DFT results

At the TASK level, H interstitial in the interfacial region of amorphous Al2O3 on the (-201) surface of β-Ga2O3 (distance to interface 2 = 4.2 Å, in a-Al2O3, CN(O) = 1 at q = +1, CN(Al) = 2 at q = -1) (remark: one site in one model; a metastable level in HSE06; its depth differs with its charge; the same calculation in HSE06 missed its lab check) shows a Fermi-level position of the 0/-1 charge-state crossover above the β-Ga2O3 VBM of 2.61 eV.